Q: What does ωB97X-D3(BJ) give for the post-reactive complex for TaH₂(CH₃O)₃ + AlH₃ → TaH₃(CH₃O)₂ + AlH₂(CH₃O) (ligand exchange, gas phase) (singlet)?
A: The r(Al–O) for the bond made in the reaction is 1.82 Å and the MBO of the Al–O bond that forms in the reaction is 0.69.

Task: estimate the ωB97X-D3(BJ) result for the transition state of the gas-phase ligand exchange MoO2(acac)2 + AlCl3 → MoO2(acac)Cl + Al(acac)Cl2 (singlet path; acac: acetylacetonate).
Answer: Al···O separation in the nascent bond 1.83 Å and MBO of the forming Al–O bond 1.42